crystal & functional & remark & result \\
\hline
amorphous Ta87Te13 oxide & r2SCAN+rVV10 & a learned potential made the glass & mean Born charge (O) -2.48 e; mean Born charge (Ta) 6.29 e; mean Born charge (Te) 4.32 e \\
B-N-H-Si glass (27 at.% N, 21 at.% H and 16 at.% Si, balance B, density 2.786 g/cm³) & r2SCAN+rVV10 & a learned potential made the glass; the glass is under strong stress & mean Born charge (B) 0.84 e; mean Born charge (H) -0.21 e; mean Born charge (N) -2.60 e; mean Born charge (Si) 2.83 e \\
aluminum yttrium silicon oxynitride glass (Y/(Al+Y+Si) = 0.32, Si/(Al+Y+Si) = 0.3, N/(N+O) = 0.13) & r2SCAN+rVV10 & a learned potential made the glass & mean Born charge (Al) 2.70 e; mean Born charge (N) -2.27 e; mean Born charge (O) -1.98 e; mean Born charge (Si) 3.13 e; mean Born charge (Y) 3.66 e \\
Ta₀.₆₁Bi₀.₂₉Al₀.₁O₂.₁₁ glass & r2SCAN+rVV10 & a learned potential made the glass & mean Born charge (Al) 3.29 e; mean Born charge (Bi) 4.38 e; mean Born charge (O) -2.50 e; mean Born charge (Ta) 5.94 e \\
zirconium lanthanum oxynitride glass (La/(Zr+La) = 0.08, N/(N+O) = 0.12) & r2SCAN+rVV10 & a learned potential made the glass & mean Born charge (La) 4.43 e; mean Born charge (N) -3.29 e; mean Born charge (O) -2.66 e; mean Born charge (Zr) 5.12 e \\
Al₀.₅₇Si₀.₃₆Ca₀.₀₇O₁.₆₄₅ glass & r2SCAN+rVV10 & a learned potential made the glass & mean Born charge (Al) 2.72 e; mean Born charge (Ca) 2.37 e; mean Born charge (O) -1.73 e; mean Born charge (Si) 3.13 e \\
P₀.₁Te₀.₆₄Se₀.₂₆ glass & r2SCAN+rVV10 & a learned potential made the glass & mean Born charge (P) 1.28 e; mean Born charge (Se) -1.37 e; mean Born charge (Te) 0.37 e \\
Ti₀.₅₈Nb₀.₁₉Al₀.₁₄La₀.₀₉O₁.₉₈ glass & r2SCAN+rVV10 & a learned potential made the glass & mean Born charge (Al) 3.40 e; mean Born charge (La) 4.54 e; mean Born charge (Nb) 6.00 e; mean Born charge (O) -2.52 e; mean Born charge (Ti) 5.08 e \\
As₀.₂₆S₀.₇₄ glass & r2SCAN+rVV10 & a learned potential made the glass & mean Born charge (As) 1.87 e; mean Born charge (S) -0.66 e \\
In₀.₁₇As₀.₂₁Se₀.₅₆S₀.₀₆ glass & r2SCAN+rVV10 & a learned potential made the glass & mean Born charge (As) 2.10 e; mean Born charge (In) 3.17 e; mean Born charge (S) -1.90 e; mean Born charge (Se) -1.54 e \\
hafnium magnesium aluminum oxynitride glass (Mg/(Hf+Mg+Al) = 0.19, Al/(Hf+Mg+Al) = 0.07, N/(N+O) = 0.48) & r2SCAN+rVV10 & a learned potential made the glass & mean Born charge (Al) 2.90 e; mean Born charge (Hf) 4.67 e; mean Born charge (Mg) 2.16 e; mean Born charge (N) -3.13 e; mean Born charge (O) -2.58 e \\
amorphous Si45Te55 & r2SCAN+rVV10 & a learned potential made the glass & mean Born charge (Si) 1.19 e; mean Born charge (Te) -0.97 e \\
H-B-N-C glass (20 at.% B, 18 at.% N and 12 at.% C, balance H, density 2.376 g/cm³) & r2SCAN+rVV10 & a learned potential made the glass; the glass is under strong stress & mean Born charge (B) 1.55 e; mean Born charge (C) -0.48 e; mean Born charge (H) 0.11 e; mean Born charge (N) -1.70 e \\
aluminum scandium oxynitride glass (Sc/(Al+Sc) = 0.15, N/(N+O) = 0.13) & r2SCAN+rVV10 & a learned potential made the glass & mean Born charge (Al) 2.73 e; mean Born charge (N) -2.25 e; mean Born charge (O) -1.98 e; mean Born charge (Sc) 3.53 e \\
amorphous Si78Al22 oxynitride with 21% N & r2SCAN+rVV10 & a learned potential made the glass & mean Born charge (Al) 2.71 e; mean Born charge (N) -2.06 e; mean Born charge (O) -1.74 e; mean Born charge (Si) 3.19 e \\
amorphous Si80Ca20 oxynitride with 44% N & r2SCAN+rVV10 & a learned potential made the glass & mean Born charge (Ca) 2.42 e; mean Born charge (N) -2.23 e; mean Born charge (O) -1.88 e; mean Born charge (Si) 3.14 e \\